Computed values

formula	symmetry	system	method	result
rock-salt CaPo	-	-	HSE	E_f -1.6 eV per atom
CaMn2P2	P-3m1	-	r2SCAN, at 300 K with vibrations	equilibrium volume at 300 K (r2SCAN + phonons) 19.68 Å³ per atom
BaCu2TiS4	Ama2	(010) surface	HSE06, as a correction to r2SCAN+rVV10	ionisation potential at the HSE06 level 4.87 eV; depth of the HSE06 conduction band edge below the vacuum level at the most stable surface 2.50 eV
Pd2AlSi	P21	(021) surface	r²SCAN	E_surf 1.2 J/m^2